Calculated properties

Within r²SCAN+U, a neutral oxygen vacancy (VO) in potassium lithium manganese oxide (K2Li3MnO4) in I41/acd (O-rich conditions) is found to have a formation enthalpy of 4.9 eV.